First-principles data

dolomite-type SrSn(BO3)2, temperature: 300, mass of: Sn, mass: 91.2 by Boltzmann equation in r2SCAN, with Sn's mass set to 91.2 -> κ_l,avg (300 K, BTE, r2SCAN, mass of one element modified) 7.73 W m⁻¹ K⁻¹, largest eigenvalue of κ_lat (r2SCAN, phonon BTE, T = 300 K, one element's mass altered) 8.85 W m⁻¹ K⁻¹, κ_lat along the lowest-conductivity axis (T = 300 K, BTE, r²SCAN, mass of one atomic species changed) 5.50 W m⁻¹ K⁻¹, κ_lat anisotropy ratio (max/min) at room temperature from the r2SCAN phonon BTE with mass substitution on a single element 1.61, orientationally averaged lattice thermal conductivity κ_l at room temperature with monoisotopic elements and mass substitution on one species (Peierls–Boltzmann equation, r2SCAN) 7.83 W m⁻¹ K⁻¹, r²SCAN BTE mode-averaged phonon linewidth normalized by frequency at room temperature with mass substitution on one element 1.41 %
HgBeTe2 (I-42d, tetragonal), temperature: 300, mass of: Hg, mass: 65.4 by Boltzmann equation in r2SCAN+rVV10, with Hg's mass set to 65.4 -> κ_l,avg (300 K, BTE, r2SCAN, mass of one element modified) 3.45 W m⁻¹ K⁻¹, largest eigenvalue of κ_lat (r2SCAN, phonon BTE, T = 300 K, one element's mass altered) 3.68 W m⁻¹ K⁻¹, κ_lat along the lowest-conductivity axis (T = 300 K, BTE, r²SCAN, mass of one atomic species changed) 3.00 W m⁻¹ K⁻¹, κ_lat anisotropy ratio (max/min) at room temperature from the r2SCAN phonon BTE with mass substitution on a single element 1.23, orientationally averaged lattice thermal conductivity κ_l at room temperature with monoisotopic elements and mass substitution on one species (Peierls–Boltzmann equation, r2SCAN) 3.49 W m⁻¹ K⁻¹, r²SCAN BTE mode-averaged phonon linewidth normalized by frequency at room temperature with mass substitution on one element 1.71 %
CsVN2 (Fd-3m), temperature: 300, mass of: Cs, mass: 300.0 by Boltzmann equation in r2SCAN, with Cs's mass set to 300 -> κ_l,avg (300 K, BTE, r2SCAN, mass of one element modified) 8.35 W m⁻¹ K⁻¹, largest eigenvalue of κ_lat (r2SCAN, phonon BTE, T = 300 K, one element's mass altered) 8.35 W m⁻¹ K⁻¹, κ_lat along the lowest-conductivity axis (T = 300 K, BTE, r²SCAN, mass of one atomic species changed) 8.35 W m⁻¹ K⁻¹, κ_lat anisotropy ratio (max/min) at room temperature from the r2SCAN phonon BTE with mass substitution on a single element 1.00, orientationally averaged lattice thermal conductivity κ_l at room temperature with monoisotopic elements and mass substitution on one species (Peierls–Boltzmann equation, r2SCAN) 8.36 W m⁻¹ K⁻¹, r²SCAN BTE mode-averaged phonon linewidth normalized by frequency at room temperature with mass substitution on one element 2.30 %
ordered Mg0.25Zn0.75O (Pmn21, orthorhombic), temperature: 300, mass of: Mg, mass: 10.7 by Boltzmann equation in r2SCAN, with Mg's mass set to 10.7 -> κ_l,avg (300 K, BTE, r2SCAN, mass of one element modified) 25.15 W m⁻¹ K⁻¹, largest eigenvalue of κ_lat (r2SCAN, phonon BTE, T = 300 K, one element's mass altered) 27.91 W m⁻¹ K⁻¹, κ_lat along the lowest-conductivity axis (T = 300 K, BTE, r²SCAN, mass of one atomic species changed) 23.22 W m⁻¹ K⁻¹, κ_lat anisotropy ratio (max/min) at room temperature from the r2SCAN phonon BTE with mass substitution on a single element 1.20, orientationally averaged lattice thermal conductivity κ_l at room temperature with monoisotopic elements and mass substitution on one species (Peierls–Boltzmann equation, r2SCAN) 26.77 W m⁻¹ K⁻¹, r²SCAN BTE mode-averaged phonon linewidth normalized by frequency at room temperature with mass substitution on one element 0.99 %
GaGeO3 (P-31m, trigonal), temperature: 300, mass of: Ga, mass: 300.0 by Boltzmann equation in r2SCAN, with Ga's mass set to 300 -> κ_l,avg (300 K, BTE, r2SCAN, mass of one element modified) 20.68 W m⁻¹ K⁻¹, largest eigenvalue of κ_lat (r2SCAN, phonon BTE, T = 300 K, one element's mass altered) 23.09 W m⁻¹ K⁻¹, κ_lat along the lowest-conductivity axis (T = 300 K, BTE, r²SCAN, mass of one atomic species changed) 15.86 W m⁻¹ K⁻¹, κ_lat anisotropy ratio (max/min) at room temperature from the r2SCAN phonon BTE with mass substitution on a single element 1.46, orientationally averaged lattice thermal conductivity κ_l at room temperature with monoisotopic elements and mass substitution on one species (Peierls–Boltzmann equation, r2SCAN) 21.24 W m⁻¹ K⁻¹, r²SCAN BTE mode-averaged phonon linewidth normalized by frequency at room temperature with mass substitution on one element 1.09 %
ZnGa2GeN4 (I-42m, tetragonal), temperature: 300, mass of: Zn, mass: 24.3 by Boltzmann equation in r2SCAN, with Zn's mass set to 24.3 -> κ_l,avg (300 K, BTE, r2SCAN, mass of one element modified) 97.62 W m⁻¹ K⁻¹, largest eigenvalue of κ_lat (r2SCAN, phonon BTE, T = 300 K, one element's mass altered) 103.06 W m⁻¹ K⁻¹, κ_lat along the lowest-conductivity axis (T = 300 K, BTE, r²SCAN, mass of one atomic species changed) 94.91 W m⁻¹ K⁻¹, κ_lat anisotropy ratio (max/min) at room temperature from the r2SCAN phonon BTE with mass substitution on a single element 1.09, orientationally averaged lattice thermal conductivity κ_l at room temperature with monoisotopic elements and mass substitution on one species (Peierls–Boltzmann equation, r2SCAN) 105.98 W m⁻¹ K⁻¹, r²SCAN BTE mode-averaged phonon linewidth normalized by frequency at room temperature with mass substitution on one element 0.45 %
MgZr4O9 (C2/m), temperature: 300, mass of: Zr, mass: 178.5 by Boltzmann equation in r2SCAN, with Zr's mass set to 178.5 -> κ_l,avg (300 K, BTE, r2SCAN, mass of one element modified) 6.34 W m⁻¹ K⁻¹, orientationally averaged lattice thermal conductivity κ_l at room temperature with monoisotopic elements and mass substitution on one species (Peierls–Boltzmann equation, r2SCAN) 6.44 W m⁻¹ K⁻¹, r²SCAN BTE mode-averaged phonon linewidth normalized by frequency at room temperature with mass substitution on one element 2.54 %, relative coherence contribution to the lattice thermal conductivity at room temperature (BTE, r2SCAN, one element's mass changed) 12.87 %, r2SCAN BTE 4ph share of heat-carrying phonon scattering at room temperature with mass substitution on one element 4.3 %, mean free path above which phonons carry half of the heat at room temperature (Boltzmann transport equation, r²SCAN, altered mass for one element) 28.1 nm
MgIn2N2 (R-3m, rhombohedral), temperature: 300, mass of: Mg, mass: 6.0 by Boltzmann equation in r2SCAN, with Mg's mass set to 6 -> κ_l,avg (300 K, BTE, r2SCAN, mass of one element modified) 13.80 W m⁻¹ K⁻¹, largest eigenvalue of κ_lat (r2SCAN, phonon BTE, T = 300 K, one element's mass altered) 15.24 W m⁻¹ K⁻¹, κ_lat along the lowest-conductivity axis (T = 300 K, BTE, r²SCAN, mass of one atomic species changed) 10.93 W m⁻¹ K⁻¹, κ_lat anisotropy ratio (max/min) at room temperature from the r2SCAN phonon BTE with mass substitution on a single element 1.40, orientationally averaged lattice thermal conductivity κ_l at room temperature with monoisotopic elements and mass substitution on one species (Peierls–Boltzmann equation, r2SCAN) 13.89 W m⁻¹ K⁻¹, r²SCAN BTE mode-averaged phonon linewidth normalized by frequency at room temperature with mass substitution on one element 2.26 %